Simulation summary

Crystal	Space group	System	Method	Remark	Result
Zr5Cu3	P4/mmm	neutral O interstitial defect, supercell of 32 atoms	LDA	-	near-Fermi-level density of states (DOS, window half-width ≈ 0.4 eV) 0.854 states/eV per atom
La5Pb3S	P63/mcm	Sb replacing Pb, 1 in every 12 substituted	GGA-PBEsol	-	near-Fermi-level density of states (DOS, window half-width ≈ 0.4 eV) 0.778 states/eV per atom
Pt5Au	P4/mmm	Ni replacing Pt (site 3 of 3), 1 in every 20 substituted	PET-OMat-S (machine-learned potential)	-	ΔE_sub -0.22 eV
Cs2OsO2F4	C2/m	-	GGA-PBEsol	doubtful	electron effective mass m* 3.77 mₑ
Pd2Cu13	P-1	Ag substituting for Pd, 1 in 4	GGA-PBEsol	-	near-Fermi-level density of states (DOS, window half-width ≈ 0.4 eV) 0.315 states/eV per atom
Li2SrAsH	Cmcm	-	SG4	-	static k value 20.7
Ca4PdN2	Cmcm	Sr substituting for Ca (4-fold site), 1 in 16	r²SCAN+SOC	doubtful: it includes the strain energy of another functional's geometry	ΔE_sub 0.21 eV
Fe6CoPd3Ni2	P4mm	Cu replacing Pd (site 3 of 3), 16.7% Cu-doped	r²SCAN+rVV10	-	near-Fermi-level density of states (DOS, window half-width ≈ 0.4 eV) 0.659 states/eV per atom; spin polarization around the Fermi energy -60.59 %; total spin moment ms of the cell 44.7 μ_B; maximum spin magnetic moment on a single atom 3.188 μ_B
kesterite Cu2ZnSnSe4	I-4	Co substituting for Sn, 1 in 5	r²SCAN	doubtful: the moment doesn't fit the electron count, so bands are partly filled on this k-mesh	total spin moment ms of the cell 1.228 μ_B; maximum spin magnetic moment on a single atom 2.181 μ_B
Ni9Si2Sb	P4/mmm	Co replacing Ni (site 2 of 4), 5.56% Co-doped	r²SCAN	-	near-Fermi-level density of states (DOS, window half-width ≈ 0.4 eV) 0.637 states/eV per atom
Pb4SnTe5	I4/mmm	(100) surface, 9.1 Å film	LDA	-	EA 4.18 eV
In2Ga2B4AsP7	P1	-	HSE	-	calculated band gap Eg 1.04 eV
TiRh3	P63/mmc	Fe substituting for Rh, 1 in 18	r²SCAN	-	near-Fermi-level density of states (DOS, window half-width ≈ 0.4 eV) 0.795 states/eV per atom; spin polarization around the Fermi energy 0.73 %; total spin moment ms of the cell 3.547 μ_B; maximum spin magnetic moment on a single atom 3.253 μ_B
La2Ni2GeSi	P-6m2	(11-20) facet, 6.1 Å thick	HSE	doubtful: it includes the strain energy of another functional's geometry	surface energy 1.35 J/m²
In5AlN2As4	P3m1	neutral vacancy on the N sublattice (4-fold site), supercell of 36 atoms	HSE	-	near-Fermi-level density of states (DOS, window half-width ≈ 0.4 eV) 0.129 states/eV per atom
Ti2Fe2Co7Au	Cm	two solute atoms near each other	r²SCAN	doubtful	shortest Au–Au distance 2.627 angstrom
In3Al2P4As	C2	-	GGA-PBEsol	without LO-TO splitting	highest phonon wavenumber at q = 0 (without LO–TO splitting) 422 cm^-1
Zr5Te6	P-3m1	K replacing Zr (site 1 of 4), 1 in every 15 substituted	GAM	doubtful: it includes the strain energy of another functional's geometry	ΔE_sub 2.25 eV
GeSi4C2	Cm	-	rMS-RPBEl	-	near-Fermi-level density of states (DOS, window half-width ≈ 0.4 eV) 0.171 states/eV per atom
GdH3	P-3c1	-	r²SCAN	-	near-Fermi-level density of states (DOS, window half-width ≈ 0.4 eV) 0.011 states/eV per atom; maximum spin magnetic moment on a single atom 6.771 μ_B
Fr2WF6	Fm-3m	Sb replacing W, 1 in every 4 substituted	GGA-PBEsol	-	near-Fermi-level density of states (DOS, window half-width ≈ 0.4 eV) 0.701 states/eV per atom
SrSbO3	C2/m	-	HSE	-	average bond length from Sb to its 6 closest atoms 2.126 angstrom
YbCu2	P63/mmc	neutral Cu-on-Yb antisite defect, 36-site supercell, μ_Yb at the Yb-rich limit	r²SCAN	-	energy of formation 1.19 eV
HfZr4Ag	P4/mmm	(110) surface, 8.8 Å film	HISS	-	electron work function 3.82 eV
CoAlSi	P21/m	Pd replacing Co, 1 in every 12 substituted	HSE	doubtful: this method may have relaxed the cell to another structure than the given one	near-Fermi-level density of states (DOS, window half-width ≈ 0.4 eV) 0.290 states/eV per atom
L1₂-ordered Pt3Ag	-	(311) facet, 4.8 Å thick	SOGGA	-	near-Fermi-level density of states (DOS, window half-width ≈ 0.2 eV) 1.077 states/eV per atom
NaSrVF6	P312	neutral vacancy on the F sublattice, supercell of 27 atoms	GGA-PBEsol	-	total spin moment ms of the cell 7 μ_B; maximum spin magnetic moment on a single atom 1.924 μ_B
CdHg2Te3	Pm	-	HSE	-	calculated width of the largest electronic gap close to EF 0.388 eV; calculated gap between the highest occupied and lowest unoccupied levels 0.388 eV
Bi4Fe8SO17	Pm	-	r²SCAN	not the ground state	maximum spin magnetic moment on a single atom 4.071 μ_B
YRu2Ge2	I4/mmm	Sb replacing Ge, 1 in every 10 substituted	optPBE-vdW	-	near-Fermi-level density of states (DOS, window half-width ≈ 0.4 eV) 0.514 states/eV per atom
V2MoCr	P4/mmm	(110) facet, 6.3 Å thick	SevenNet-0 (machine-learned potential)	-	surface energy 3.02 J/m²
InGaAl3P5	R3m	(11-20) facet, 7.8 Å thick	GGA-PBEsol	-	surface energy 0.85 J/m²